Simulation summary

Q: What does r2SCAN-L give for MoNi5 (Cmmm)?
A: The density of states within about 0.2 eV of the Fermi level is 0.916 states/eV per atom.